Calculated properties

formula; symmetry; system; functional; remark; result
Fe1 Mn1 Ni1 O4; No. 74; at 7.5 GPa; GGA-PBEsol; doubtful: the average over energy may be far from the value at the Fermi level itself, and can even change the other way; spin polarization ratio near the Fermi energy 58.74 %
Ba2RuVO6; P4/mmm; -; vdW-DF-cx; doubtful; spin polarization ratio near the Fermi energy 3.48 %
MnAuAl4; I422; -; optB88-vdW; doubtful; spin polarization ratio near the Fermi energy 6.94 %
Fe1 Ir1 Ni2; No. 25; at 12 GPa; GGA-PBE; -; "spin polarization ratio near the Fermi energy -2.42 %; largest local spin magnetic moment μ_spin 2.809 Bohr magnetons"